Simulation summary

IrSi₂ in Cmce
functional: DFT-PBEsol
density of states within about 0.4 eV of the Fermi level: 0.244 states/eV per atom
shear modulus (Hill average): 83.75 GPa
Young's modulus (Hill average): 221.8 GPa
Poisson's ratio (Hill average): 0.324
longitudinal speed of sound in a polycrystal: 5.853 km/s
transverse speed of sound in a polycrystal: 2.985 km/s

HfZr5C in Cm
functional: DFT (LDA)
density of states within about 0.4 eV of the Fermi level: 1.030 states/eV per atom

Fe₂Pd₇ in Fmmm
functional: r2SCAN+rVV10
density of states within about 0.4 eV of the Fermi level: 0.628 states/eV per atom
spin polarisation near the Fermi level: -51.07 %
largest spin moment on one atom: 3.552 μB

Hf₂Ti₂AsSb in I4mm
functional: DFT-PBEsol
density of states within about 0.4 eV of the Fermi level: 0.614 states/eV per atom
highest zone-centre vibration of the computed cell: 335.1 cm⁻¹

Nb₂TaTiSi₂ in Immm
functional: r2SCAN+SOC
density of states within about 0.4 eV of the Fermi level: 0.512 states/eV per atom

PbSi₂Ge₃ in P3m1, at the lattice parameters of SnSi₂Ge₃
functional: MS-B86bl
remark: doubtful: the cell isn't fully relaxed
density of states within about 0.4 eV of the Fermi level: 0.189 states/eV per atom

SrPt₂Al₉ in P6/mmm, at the lattice parameters of SrCo₂Al₉
functional: DFT-r2SCAN
density of states within about 0.4 eV of the Fermi level: 0.349 states/eV per atom

LiMgSc2Pt2 in P-1
functional: vdW-DF3-opt2
density of states within about 0.4 eV of the Fermi level: 0.623 states/eV per atom

ZrSc₂Pt₃Pd₃In₃ in Imm2, biaxially strained by +2% in the (100) plane
functional: DFT-r2SCAN
density of states within about 0.4 eV of the Fermi level: 0.495 states/eV per atom
energy relative to the unstrained cell: 9.183 meV/atom
mean in-plane stress, positive in tension: 3.981 GPa

Zr₃Ir₆Fe₂Co in C2/m
functional: DFT (LDA)
density of states within about 0.4 eV of the Fermi level: 1.052 states/eV per atom
spin polarisation near the Fermi level: -24.54 %
largest spin moment on one atom: 1.676 μB

ZrNb₅N₆ in R32
functional: DFT (LDA)
density of states within about 0.4 eV of the Fermi level: 0.317 states/eV per atom

AlB2-type TaB2 in P6/mmm
functional: DFT-PBEsol
density of states within about 0.4 eV of the Fermi level: 0.326 states/eV per atom
Drude plasma energy (mean over directions): 9.196 eV
Drude plasma energy (in the basal plane): 9.091 eV
Drude plasma energy (along c): 9.405 eV
resistivity times mean free path, ρλ (mean over directions): 5.736 10⁻¹⁶ Ω m²
resistivity times mean free path, ρλ (in the basal plane): 5.801 10⁻¹⁶ Ω m²